DFT results

gas-phase reaction SiCl(CH3)3 + cyclo[OSiH2OSiH2] → Si(CH3)3(OSiH2OSiH2Cl), second reactant: a molecular model of a siloxane ring of two Si; surface modeled: silica
functional: PW6B95-D3(BJ)//ωB97X-D3(BJ)
remark: not checked against measurements
ΔH‡ (298 K, singlet path, vs. separated reactants): 62.5 kJ mol⁻¹

the gas-phase reaction Ru(chd)(CO)2 + Si(OH)2(OSiH3)2 → RuH(OSi(OH)(OSiH3)2)(chd)(CO)2, second reactant: a molecular model of a geminal silanol; surface modeled: silica; chd: 1,3-cyclohexadiene
functional: PW6B95-D3(BJ)//ωB97X-D3(BJ)
remark: not checked against measurements
ΔH‡ (298 K, singlet path, vs. separated reactants): 66.2 kJ mol⁻¹

gas-phase reaction Ta(tBu)F4 → TaHF4 + Me2C=CH2
functional: ωB97M(2)//PBE0-D3(BJ)
remark: not checked against measurements
enthalpy of activation at 298 K (one step): 134.9 kJ mol⁻¹

gas-phase reaction Zr(NEt2)4 + H2S → Zr(NEt2)3(SH) + HNEt2
functional: ωB97M-V//PBE0-D3(BJ)
remark: not checked against measurements; the barrier from the reactants' complex may be much higher
ΔH‡ (298 K), one step, relative to separated reactants: 4.9 kJ mol⁻¹
Gibbs free energy of activation at 298 K and 1 bar (one step, relative to separated reactants): 56 kJ mol⁻¹
Gibbs free energy of activation at 500 K and 1 bar (one step, relative to separated reactants): 91 kJ mol⁻¹
Gibbs free energy of activation at 700 K and 1 bar (one step, relative to separated reactants): 126 kJ mol⁻¹

gas-phase reaction BCl2(O2CH) → BHCl2 + CO2
functional: CCSD(T)//PBE0-D3(BJ)
remark: not checked against measurements
enthalpy of activation at 298 K (one step): 171.2 kJ mol⁻¹

gas-phase reaction MgCp2 + HF → MgCpF + CpH
functional: ωB97M(2)//PBE0-D3(BJ)
remark: not checked against measurements; the reactants first form a complex; the barrier from the reactants' complex may be much higher
ΔH‡ (298 K), one step, relative to separated reactants: -19.6 kJ mol⁻¹

gas-phase ligand exchange between AlF₃ and SiH₂Cl₂ to form AlHF₂ and SiHCl₂F
functional: r2SCAN-D4//ωB97X-D3(BJ)
remark: not checked against measurements; the saddle lies below the separated products
ΔH‡ (298 K, singlet path, vs. separated reactants): 19.8 kJ mol⁻¹

gas-phase reaction Zr(iPr)Cl3 → ZrHCl3 + propene
functional: CCSD(T)//PBE0-D3(BJ)
remark: not checked against measurements; the saddle lies below the separated products
enthalpy of activation at 298 K (one step): 117.2 kJ mol⁻¹